Formula, Symmetry, Case, Theory, Surface formation energy [J m-2]
RuOsTe4, P2/m, "(110) surface plane, film thickness 12.8 Å", DFT (PBEsol), 0.93